Computed values

| crystal | space group | case | method | remark | result |
|---|---|---|---|---|---|
| AlCl3/GaN(10-10) with Ga–F capping on every top Ga and N–H capping on every top N | - | not dissociated, surface concentration 1.01E14 cm-2 | RPBE-D3//r2SCAN+rVV10 | not checked against measurements; counts from the monomer, though the vapour can be largely dimers; at best metastable, as a reacted form is lower in r2SCAN+rVV10 | E_ads (negative for stable adsorption) -1.34 eV |
| 2-atom Rh cluster on TiN(111), with a full layer of O in the places of the next N, and H on one O in three | - | non-reacted adsorption configuration | RPBE | the same calculation in r2SCAN+rVV10 missed its lab check; rests on an intact structure that is metastable against reacting with the surface; an idealized termination | energy of the heaped or upright form less the flat-lying form 0.07 eV |
| gaseous CH2CHCHCCH2 | - | partial pressure 10 Pa in 100 Pa of N2 | unimolecular rate theory on PBE0-D3(BJ) | the same calculation in ωB97M-V missed its lab check on main-group rates; faster routes may be missing | log10 of an upper bound on the total one-step unimolecular decomposition rate in s⁻¹ at 100 °C -30.7; log10 of an upper bound on the total one-step unimolecular decomposition rate in s⁻¹ at 200 °C -20.5; log10 of an upper bound on the total one-step unimolecular decomposition rate in s⁻¹ at 300 °C -13.9; log10 of an upper bound on the total one-step unimolecular decomposition rate in s⁻¹ at 400 °C -9.2; temperature for an upper-limit total one-step unimolecular decomposition rate of 0.01 s⁻¹ 645 °C |
| β-Si3N4(0001) with 6.0 NH2 and 6.0 NH per nm² | - | surface N atom (bonded to Si, and to W of the adsorbate; accepting an H bond from N; level with the adsorbate-free surface's top heavy atom) beside the adsorbed product of the step N-WF5* + NH3 → N-WF4(NH2)* + HF (earlier: WF6 binds at N-H and loses F as HF), coverage 0.67 per nm² | r2SCAN on r2SCAN+rVV10 geometries | the product may have lower forms | Bader charge on N in the ground state -1.56 e; Bader charge on N in the core-hole state, including the charge of the hole -1.29 e |
| AlMe2Cl adsorbed on Ge(100)-(2×1), with one SH and one H on each dimer, and every SH on the same side of the row | - | not dissociated, surface concentration 0.78E14 cm-2 | HSE06-D3//r2SCAN+rVV10 | not checked against measurements; counts from the monomer, though the vapour can be largely dimers | E_ads (negative for stable adsorption) -1.13 eV |
| a-In–Ga–Zn–O with cation ratio In:Ga:Zn = 2:1:2 | - | In atom (neighbours O at 2.02, 2.03, 2.14 and 2.22 Å; nearest metal Zn at 2.97 Å; 2.06 Å from the defect) at an O vacancy (charge +1; the missing O was bonded to 1 In, 1 Ga and 1 Zn; nearest metals Ga at 1.7 Å, Zn at 1.9 Å, In at 2.1 Å, Zn at 3.3 Å and In at 3.4 Å) | DFT-r2SCAN | a learned potential made the glass; this form is never the stable one in HSE06 | s-channel spin population in the atom's projector augmented-wave sphere 0.017 electrons; p spin population ρp inside the atom's PAW sphere 0.023 electrons; spin-up minus spin-down d occupation in the atom's PAW sphere 0.010 electrons |
| thermal atomic layer deposition of CoAl from sequential pulses of Co(acac)2 and Al(C2H5)3 on the Al/Co-terminated CoAl(110) surface | - | doses: 10 Pa for 2 s then 100 Pa for 10 s, with 5 s purges, acac: acetylacetonate | a mean-field microkinetic model on RPBE//rev-vdW-DF2 (worse than guessing on published processes) | this model missed its lab check; the model has no sink for the precursor's carbon, so any that stays limits growth; no growth of CoAl, with solid C favoured; that may be false, as this functional puts deposition too far uphill; not yet steady | net Al growth per cycle at 300 °C 0.028 atoms/nm²; net Co growth per cycle at 300 °C 0.00 atoms/nm² |
| α-quartz SiO2 | P3221 | interstitial Cu, charge +2, spin 1/2, about C1 symmetry, nucleus: O with 2 Si at 1.65 to 1.67 Å and 1 Cu at 2.23 Å, 2.23 Å from the atom with the most spin | PBEsol on HSE06 geometries | - | ¹⁷O isotropic hyperfine coupling constant -22.6 MHz; axial component of the ¹⁷O hyperfine tensor, (A∥ − A_iso)/2 -10.3 MHz; atomic spin population (Voronoi partitioning) 0.058 electrons |
| diamond cubic elemental silicon | Fd-3m, No. 227 | nearest-neighbor Ge_{Si}–C_{i} pair, q = 0 | DFT-r2SCAN | such values missed their lab check; one k-point can split like atoms by about 0.3 eV; the frozen core may make Si's shifts 10 to 20% too large | defect-induced change in the 2p binding energy of one silicon atom 1.1 Å from the center of the defect (initial-state model, relative to the perfect crystal) 0.17 eV; defect-induced change in the 2p binding energy of one silicon atom 2.1 Å from the center of the defect (initial-state model, relative to the perfect crystal) 0.50 eV; Si 2p binding-energy shift from the defect-free crystal in the initial-state approximation (average of 2 atoms 3.0 Å from the defect center) -0.21 eV; Si 2p binding-energy shift from the defect-free crystal in the initial-state approximation (average of 2 atoms 3.4 Å from the defect center) 0.09 eV; Si 2p binding-energy shift from the defect-free crystal in the initial-state approximation (average of 2 atoms 3.5 Å from the defect center) -0.04 eV; defect-induced change in the 2p binding energy of one silicon atom 3.7 Å from the center of the defect (initial-state model, relative to the perfect crystal) 0.10 eV |
| wurtzite-type AlN with magnesium substituted on 33.3% and tantalum on 16.7% of the cation sites | - | single-domain, fully relaxed Al24Mg16Ta8N48 supercell, one special quasi-random structure | DFT-r2SCAN | the same calculation in r2SCAN+rVV10 missed its lab check; uncertain, as one strain is very soft; functionals disagree widely | piezoelectric charge coefficient (d33) 32.9 pm/V |
| wurtzite AlN with Zn on 12.5% of the cation sites and Ge on 12.5% of the cation sites | - | stress-free, one quasi-random Al36Zn6Ge6N48 cell | DFT (LDA) | the same calculation in r2SCAN+rVV10 missed its lab check | squared thickness-mode coupling factor k_t² 5.1 % |
| SiH2SiH2* → 2 SiH2* on Si-terminated Mo5Si3(110) | - | - | optB88-vdW//rev-vdW-DF2 | not checked against measurements | reaction energy at infinite separation of the adsorbed species -0.13 eV |
| the reaction Co(CO)3* → Co(CO)2* + CO* on Si-terminated CoSi2(111) precovered with 16.1 Si per nm² | - | 1.12 nm² cell | r2SCAN+rVV10//rev-vdW-DF2 | the same calculation in rev-vdW-DF2 missed its lab check on clean surfaces' barriers | energy barrier for the surface reaction from the adsorbed initial state 0.26 eV; reverse barrier height, Eb,rev, from products at infinite separation on the surface 0.38 eV |
| N-terminated ε-TaN(10-11) covered with atomic fluorine | - | 1.12 nm² of surface per periodic cell | rev-vdW-DF2 | - | electron work function at a surface coverage of 10.7 nm⁻² 5.86 eV; q_Bader per adsorbate (average, 10.7 nm⁻²) -0.69 e; electron work function at a surface coverage of 12.5 nm⁻² 6.18 eV; q_Bader per adsorbate (average, 12.5 nm⁻²) -0.68 e |
| Al-doped InGaZnO4 (R3m, 4% of Zn sites, 4.9×10²⁰ cm⁻³) | - | crystalline, separate Ga and Zn layers, periodic dopants (q = 0), undoped r2SCAN cell, w/o SOC | TASK on r2SCAN geometries | not checked against measurements | dopant-induced VB edge shift (host-core reference) -0.031 eV; valence-band-edge spectral weight after doping 88 %; VBM weight on Al 0.0 %; CBM energy of the doped crystal relative to the pristine CBM, after alignment at the host cores -0.037 eV; fraction of spectral weight preserved at the conduction band edge 100 %; atom-projected weight of Al at the conduction band edge EC 0.2 % |
| AlH(N(CH3)3) adsorbed on Mo(110) | - | - | rev-vdW-DF2 | - | nearest surface Mo distance from adsorbate Al 2.53 angstrom; nearest surface Mo distance from adsorbate H 1.85 angstrom; d(Al–N) in the adsorbate 2.02 angstrom; d(C–N) in the adsorbate 1.49 angstrom; d(Al–H) in the adsorbate 1.79 angstrom |
| a free-standing (10-10) film of 6 cation layers cut from wurtzite (P63mc) ZnO | - | 2×1 cell, with 2 HCl taken up on each face per 34 Å² cell | r2SCAN+rVV10 | not checked against measurements | layer-resolved ECoN averaged over both slab faces, cation layer 1 from the surface 4.4; layer-resolved ECoN averaged over both slab faces, cation layer 2 from the surface 4.0; layer-resolved ECoN averaged over both slab faces, cation layer 3 from the surface 4.0 |
| W(110) (clean surface) | - | Ti atom (in Cl2Ti; bonded to 2 Cl, and to 4 W of the surface) of reacted TiCl4 (split into Cl2Ti (on W) and 2 × Cl (on W)), adsorbate coverage of 0.88 per nm² | r2SCAN ΔSCF on r2SCAN+rVV10 geometries | its lab check passed, but had no case like this; its calibration, in a metal, may not carry over; other products may be lower; less sure for a transition metal in a compound | Fermi-referenced Ti 2p3/2 XPS binding energy calibrated to a single measured peak 454.14 eV |
| N_O substitution in the Mo(110)/amorphous Al2O3/Mo(110) sandwich containing 6.2 extra O per nm² | - | in amorphous Al2O3, 5.2 Å from the outermost electrode layer at interface 1, site with 3 Al nearest neighbours, areal density 8.9×10¹³ cm⁻² | DFT-HSE06 | one site in one model | defect charge q for the Fermi level at that of the electrode -1 e; number of electrons donated to the metal gate by the defect, Bader partitioning -0.46; nearest-neighbour distance of the N atom (N–Al) 1.85 angstrom; net atomic charge of N from Bader analysis -2.40 e |
| loss of one H atom from adsorbed CH3CCHCCH2 to the Ni/Si-terminated NiSi(111) surface, leaving CH2CCHCCH2* and H* | - | - | harmonic transition-state theory on rev-vdW-DF2 | this method missed its lab check on barriers | log₁₀ of the forward rate constant kf (s⁻¹) at 200 °C 2.8; log₁₀ of the forward rate constant kf (s⁻¹) at 300 °C 4.5; log₁₀ of the forward rate constant kf (s⁻¹) at 400 °C 5.7; log10 of the reverse rate constant in s⁻¹ at 300 °C, per site at unit coverages 3.4 |
| HCl* on Cu(111) | - | - | detailed balance with unit sticking on rev-vdW-DF2 | this method missed its lab check on binding energies | desorption rate constant at 200 °C, log10(k/s⁻¹) 11.7; desorption rate constant at 300 °C, log10(k/s⁻¹) 11.9; desorption rate constant at 400 °C, log10(k/s⁻¹) 12.0 |
| a-In–Ga–Zn–O with cation ratio In:Ga:Zn = 2:1:1 | - | O atom (bonded to 2 In, 1 Ga and 1 Zn; 3.94 Å from the defect) at an O vacancy (charge 0; the missing O was bonded to 2 In and 1 Ga; nearest metals Ga at 1.6 Å, In at 1.9 Å, In at 2.6 Å, Zn at 2.7 Å and Zn at 2.9 Å) | DFT-r2SCAN | not checked against measurements; a learned potential made the glass; with the core hole its sign may differ | ΔEB(O 1s, initial state) with respect to the pristine-film O average -0.25 eV; ΔEB(O 1s, initial state) with respect to the same site in the defect-free cell -0.11 eV |
| LaAl | Cmcm, No. 63 | r2SCAN-optimized geometry, lattice parameters a > b > c | PBEsol + Boltzmann transport with a constant relaxation time | the same calculation in r2SCAN missed its lab check on Hall coefficients for a constant mean free path; so anisotropic that a polycrystal's value can lie far from the mean | ordinary RH (B ∥ a, B → 0, 295 K) -11.9 ×10⁻¹⁰ m³/C; weak-field ordinary Hall coefficient at 295 K with the magnetic field along the b axis 14.1 ×10⁻¹⁰ m³/C; normal Hall coefficient at 295 K in a weak magnetic field parallel to c (negative for n-type conduction) -7.84 ×10⁻¹⁰ m³/C; ordinary RH at 295 K (low-field limit, directional average, negative if electron-like) -1.88 ×10⁻¹⁰ m³/C |
| the gas-phase reaction MoO2Br2 + H2 → MoO2HBr + HBr | - | - | transition-state theory on ωB97M(2)//PBE0-D3(BJ) | not checked against measurements | log10 of the pseudo-first-order rate constant in s⁻¹ at 100 Pa of co-reactant and 200 °C -12.9; log10 of the pseudo-first-order rate constant in s⁻¹ at 100 Pa of co-reactant and 300 °C -9.9; log10 of the pseudo-first-order rate constant in s⁻¹ at 100 Pa of co-reactant and 400 °C -7.8 |
| Ru(0001), with a quarter layer of O in hcp hollows (2×2) | - | Ti atom (in Cl3Ti; bonded to 3 Cl, and to 2 O and Ru of the surface) of reacted TiCl4 (split into Cl3Ti (on O and Ru) and Cl (on Ru)), coverage 0.99 per nm² | RPBE ΔSCF on r2SCAN+rVV10 geometries | not checked against measurements; other products may be lower; less sure for a transition metal in a compound | ΔBE(Ti 2p3/2) vs. Ti bonded to 4 Cl in gas-phase TiCl4, after adding the work function Φ of the adsorbate-free surface -4.12 eV |
| the aqueous cleavage of the Si-N bond of Si(NHSiH3)2(OH)-NHSiH3 (a cluster model of silicon nitride) by water (helped by H2PO4⁻) | - | 3 further explicit waters, etchant at 1 mol/L, an alternative to the lowest path found, associative path | PBE0-D3(BJ)/SMD//B3LYP-D4 | this method missed its lab check; ωB97M-V's Si-N barriers are far below those from measured etch rates | largest free energy barrier at 25 °C measured from the reactants or any preceding minimum 70.8 kJ mol⁻¹ |
| thermal ALD of Ni2Si on Ni-terminated δ-Ni2Si(100) (axes b < a < c) from Ni(iPr-dad)2, then SiH3CH3 | - | doses: 10 Pa for 2 s then 100 Pa for 10 s, with 5 s purges, iPr-dad: 1,4-diisopropyl-1,4-diazabutadiene | a mean-field microkinetic model on rev-vdW-DF2 (worse than guessing on published processes) | this model missed its lab check; growth from the precursor alone may be false; the model has no sink for the precursor's carbon, so any that stays limits growth; saturation is unsure, as dense layers rebuild the surface; self-limited growth, off the film's composition, with solid C favoured | net Ni growth per cycle at 200 °C 0.19 atoms/nm²; net Si growth per cycle at 200 °C 0.39 atoms/nm²; net Ni growth per cycle at 300 °C 2.9 atoms/nm²; net Si growth per cycle at 300 °C 5.9 atoms/nm² |
| gas-phase dissociation SiH2Me2 → SiH2Me + CH3 | - | - | CCSD(T)//ωB97X-D3(BJ) | not checked against measurements | D_0 3.81 eV |
| gaseous neopentasilane (Si5H12) | - | Si atom (bonded to 4 Si), isolated molecule | RPBE ΔSCF on r2SCAN+rVV10 geometries | - | Si 2p3/2 CEBE (vs. vacuum, calibrated to one measured line) 105.55 eV; Si 2p3/2 binding energy shift relative to Si bonded to 4 H in gas-phase SiH4 -1.55 eV |
| monolayer MoS2 with 5.7 F per nm² adsorbed | - | removal of one surface atom as SF4(g), simulation cell with a 1.40 nm² cross-section parallel to the surface | HSE06//r2SCAN+rVV10 | not checked against measurements; a rebuilt layer, which a real surface needn't reach; an upper bound | lowest removal energy found among the sites, with any ligands supplied by the surface 0.92 eV |
| elementary step *Al(CH3CH(CH2)CH3) → *Al + *CH3CH(CH2)CH3 on the Al termination of Al3Ti(110) | - | - | RPBE//rev-vdW-DF2 | - | energy barrier for the surface reaction from the adsorbed initial state 1.24 eV |
| the gas-phase dissociative ionization e⁻ + ZnMe(iPr) → ZnMe + iPr⁺ + 2 e⁻ | - | - | CCSD(T)//ωB97X-D3(BJ) | not checked against measurements | thermodynamic energy threshold E_thr at 0 K 10.26 eV |